Computed values

Task: estimate the harmonic transition-state theory on r2SCAN+rVV10//rev-vdW-DF2 result for CO₂* → CO* + O* on the Al-terminated Al₃Ta(110) surface (remark: the same calculation in rev-vdW-DF2 missed its lab check on barriers; the saddle has no imaginary mode on a rigid slab; a lower minimum than the products' lies just after the saddle).
Answer: log10 of the reverse rate coefficient in s⁻¹ per surface site at 300 °C, for unit coverages of the reacting species 3.7

Task: estimate the ωB97M-V//r2SCAN+rVV10 result for the reaction O-H* + AlMe2(OiPr) → O-AlMe2* + iPrOH (AlMe2(OiPr) = isopropoxodimethylaluminium) at a full inhibitor layer of acetic acid (bound by AcOH + OH* → C2H3O2* + H2O; 5.4 per nm²), less one molecule per cell, on amorphous Al₂O₃ surface with an OH density of 7.2 nm⁻² (1.11 nm² cell) (remark: not checked against measurements; one patch of a glass that a learned potential made; the reference layer relaxed to a lower form; the slab has a lower form).
Answer: transition-state energy relative to the separated reactants -0.03 eV, barrier height measured from the adsorbed state 1.69 eV, shift of the transition-state energy by the inhibitor, inhibited less uninhibited surface, each at its best site 2.29 eV, reaction energy with the products still adsorbed, referenced to the separated reactants -0.94 eV and reaction energy between isolated reactants and isolated products -0.63 eV

Task: estimate the r²SCAN result for an O atom (neighbours Ga at 1.88 Å (which has 5 O), In at 2.04 Å (5 O), In at 2.18 Å (4 O); 3.87 Å from the defect) at an O vacancy holding one H (charge -1; as H on metal; the missing O was bonded to 1 In, 1 Ga and 2 Zn; nearest metals In at 1.7 Å, In at 2.1 Å, Zn at 2.2 Å, Ga at 2.7 Å and Zn at 3.2 Å) in amorphous InGaZnO_x (In/Ga/Zn molar ratio 1/1/2) (remark: such values missed their lab check; a learned potential made the glass; metals trap two of the electrons, and in HSE06 such forms are almost never as stable as charge +1; includes a lasting rearrangement of the glass).
Answer: ¹⁷O quadrupolar coupling constant C_Q 3.45 MHz and quadrupolar asymmetry 0.57

Q: What does HSE06 + transition-state theory with r2SCAN prefactors give for an O vacancy in amorphous InGaZnO4 (cooled at 270 K/ps) (168-atom sample no. 4) (remark: a learned potential made the glass; not checked against measurements; corrected for the glass's own relaxation)?
A: The Ea(D) of the defect (q = +2, 100–400 °C) is 1.80 eV and the log10 of the frequency factor D0 for diffusion in cm²/s, charge +2, 100–400 °C is -1.5.

Q: What does ωB97M-V//ωB97X-D3(BJ) give for gaseous TaH2F (name: fluorodihydridotantalum) (remark: a ground state's spin is unsure)?
A: The Ta 5d weight in the excess-electron MO of the relaxed anion is 78 %, the Ta 6s weight in the excess-electron MO of the relaxed anion is 5 %, the fraction of the relaxed anion's excess-electron orbital outside the occupied free-atom shells is 12 % and the root-mean-square (RMS) radius of the orbital occupied by the extra electron in the geometry-optimized anion is 1.7 angstrom.

Q: What does ωB97M-V//ωB97X-D3(BJ) give for gaseous ReBr (name: rhenium monobromide) (remark: a ground state's spin is unsure)?
A: The electronic energy of the S = 2 state relative to the S = 3 state is -0.07 eV.

Task: estimate the RPBE result for one Mo atom adsorbed on the Rh(111) slab with an applied equibiaxial tensile strain of 3% (remark: the same calculation in r2SCAN+rVV10 missed its lab check on metal adatoms).
Answer: adsorption energy referenced to the isolated gas-phase atom (negative if bound) -4.661 eV

Q: What does harmonic transition-state theory on optB88-vdW//rev-vdW-DF2 give for the reaction W(CH3)2* → W(CH3)* + CH3* on Si-terminated tetragonal WSi2(112) (remark: the same calculation in rev-vdW-DF2 missed its lab check on barriers; no saddle, as the path falls straight to the products)?
A: The log10 of the reverse rate coefficient in s⁻¹ per surface site at 300 °C, for unit coverages of the reacting species is 5.7.

Task: estimate the r2SCAN+rVV10 result for scandium-doped wurtzite AlN (16.7% of cation sites) ((0001) film at +3% biaxial strain, one quasi-random Al40Sc8N48 cell) (remark: the same calculation in HSE06 missed its lab check).
Answer: theoretical Eg (counting any defect levels) 3.64 eV

Task: estimate the PBEsol result for Hf₀.₅Zr₀.₅O₂ + 3.12 at.% Ca (cation basis), orthorhombic Pbca, antipolar, with 1.56% of O sites empty to balance the dopant charge (clamped to the polar phase's (001) plane at 0% biaxial strain, in its own lowest orientation, one quasi-random Zr16Hf15CaO63 cell) (remark: not checked against measurements).
Answer: theoretical Eg (counting any defect levels) 3.80 eV

Q: What does rev-vdW-DF2 give for an ordered monolayer of the carboxylic acid C13H26O2 (R-COOH → RCOO* + ½ H2, R = dodecyl) on adsorbate-free Ag(111) surface (remark: this kind of calculation missed its lab check)?
A: The molecular areal density of lowest energy per molecule (candidates 3.97, 4.63 and 5.56) is 5.56 molecules/nm².

Task: estimate the PBEsol on r2SCAN geometries result for Zr_Si at the ESF on the (111) plane in silicon carbide (space group #216) (charge 0) (remark: not checked against measurements).
Answer: segregation energy at the site closest to the fault plane (negative = bound) -0.168 eV

Q: What does RPBE//rev-vdW-DF2 give for the elementary step TiF₂* → TiF* + F* at the N/Ti-terminated (100) surface of TiN?
A: The reaction barrier measured from the adsorbed reactant is 1.32 eV.

Task: estimate the RPBE//r2SCAN+rVV10 result for the reaction Cl* + H* → HCl(g) (recombinative desorption) at two neighbouring rebonded atoms at a step's foot (Si-Cl and Ge-H) on otherwise chlorine-covered silicon (001)-(2×1) surface with SB steps in the rebonded configuration (4.73 nm² cell) (remark: r2SCAN+rVV10 missed its lab check on barriers; the saddle may be that of another motion).
Answer: activation energy Ea 2.09 eV, reverse reaction barrier relative to the adsorbed product state 0.05 eV and overall barrier height, largest energy difference between any state and a later, higher one, counting desorption 2.31 eV

Q: What does PBEsol give for Si interstitial migration in zinc-blende gallium phosphide (space group #216) (path: the lowest for long-range travel, charge +2) (remark: a rival form or path lies close; not checked against measurements)?
A: The lowest principal value of the elastic dipole difference, saddle point minus orientation-averaged ground state (positive = expansive) is -9.6 eV, the middle eigenvalue of ΔP = P_saddle − ⟨P_ground state⟩, with ⟨ ⟩ the average over orientations (positive for lattice expansion) is -4.0 eV and the highest principal value of the activation elastic dipole tensor (saddle point minus orientation-averaged ground state, positive for expansion) is 12.1 eV.

Task: estimate the DD-PBE0 result for N on O's site in amorphous In-Ga-Zn oxide (In:Ga:Zn = 4:1:1) (at an O site originally bonded to In at 2.04 Å, In at 2.09 Å, In at 2.12 Å, Fermi level at the conduction band minimum, against ½N2 and ½O2) (remark: a learned potential made the glass; not checked against measurements, and a related check on crystals missed; one site in one model).
Answer: ΔEf (charge +1) 5.52 eV and ΔEf (charge -1) 4.20 eV

Q: What does r²SCAN give for indium phosphide (space group #216) (under a constant hydrostatic pressure of 4 GPa, in shear on (111) along [11-2], other stresses relaxed, stress and strain counted from the hydrostatic state)?
A: The ΔH_strain at 42% shear strain is 191.5 meV/atom.

Q: What does DD-r2SCAN give for a N interstitial in baddeleyite-type hafnium oxide (net spin 0 μB at charge +3 and 1 μB at charge +2) (remark: the host also self-traps holes; such barriers missed their lab check, and real ones can be far lower)?
A: The classical h⁺ capture barrier (CCD curve crossing, q_initial = +2) is 0.00 eV and the Marcus hole-capture barrier, q = +2 is 0.01 eV.

Task: estimate the HSE06 on r2SCAN geometries result for In₂O₃ (Ia-3) at a substitutional Ta doping level of 1.9×10²¹/cm³ (6.25% of In positions) (periodic array of neutral dopants, site beside 6 O, at the undoped r2SCAN lattice, site symmetry 2, no spin-orbit coupling) (remark: not checked against measurements; another form is close in energy, and other methods may prefer it; the band is ill-defined at some k-points).
Answer: Bloch spectral weight of the unfolded band at the Fermi level EF 66 %, Ta character of the band at the Fermi surface 13 % and Fermi-surface band character from the original atom on the dopant site, before substitution 3.2 %

Task: estimate the scalar-relativistic LDA result for the Cr + Ta system (two neutral atoms in free space) (lowest electronic state found, spin-unrestricted) (remark: unlike r2SCAN's).
Answer: number of unpaired electrons (nα − nβ) at r = 0.4 Å 1

Task: estimate the r²SCAN result for a Zn atom (bonded to 4 O at 1.94 to 2.07 Å) in amorphous InGaZnO_x (In/Ga/Zn molar ratio 1/1/4) (defect-free, quenched sample 1) (remark: such values missed their lab check; a learned potential made the glass).
Answer: ⁶⁷Zn NMR quadrupolar coupling parameter C_Q -21.2 MHz and quadrupolar asymmetry 0.65

Q: What does PBEsol on r2SCAN geometries give for interstitial Cu in densified vitreous SiO₂ (charge +1, mean over cells) (remark: not checked against measurements; the glass is a bond-switching model)?
A: The overall barrier to travel 10 Å from the most stable position is 0.70 eV.

Q: What does rev-vdW-DF2 give for subsurface interstitial H under the stepped Ir(211) surface (1.4 H atoms/nm², most stable site 2.15 to 4.3 Å deep)?
A: The height of H relative to the top atomic plane of the clean surface is -3.77 angstrom, the H–Ir nearest-neighbour distance is 1.94 angstrom and the net charge on hydrogen (Bader partitioning) is 0.01 e.

Q: What does ωB97M-V/SMD//B3LYP-D4 give for the splitting of the germanium model compound GeH₂(GeH₃)-GeH₃ at the Ge-Ge bond by the OH⁻ anion in water (3 further explicit waters, etchant at 1 mol/L, direct path with no adduct) (remark: this method missed its lab check; the change with temperature is unreliable; ωB97M-V's barriers for Ge and SiGe are far above those from measured etch rates)?
A: The Δ‡G at 80 °C (greatest increase from the reactants or any preceding local minimum) is 120.1 kJ/mol and the log10 k (Eyring, per bond, k in s⁻¹, 80 °C, 1 M etchant) is -4.9.